Simulation summary

At the HISS level, a regular Si-N bond near the interface of nitrided SiO2 on the polar faces of 4H-SiC (1.2 Å into the 4H-SiC from interface 2, the C face, (000-1), of 4H-SiC against nitrided SiO2, total charge 0, reaction: among the atoms of Si-N + H2O, a step that breaks O-H and forms N-H and Si-O) (remark: one path at one site in one model; not checked against measurements) shows an E_IS − E(site⁰) − E(H₂O, gas) of 1.09 eV and an E_FS relative to neutral site + H₂O(g) of 1.16 eV.